Simulation summary

## pristine Co(0001), surface Co atom (bonded to 9 Co, and to Cl and Hf of the adsorbate; 0.1 Å above the adsorbate-free surface's top heavy atom; one of 2 alike) beside intact adsorbed HfCp2Cl2, 1.19 nm⁻² coverage
PBEsol ΔSCF on r²SCAN+rVV10 geometries results
remark: its lab check passed, but had no case like this; its calibration, in a metal, may not carry over; about the mean of a spin-split line
binding energy of the Co 2p3/2 photoemission line (zero at the Fermi level, calibrated using one measured line): 778.13 eV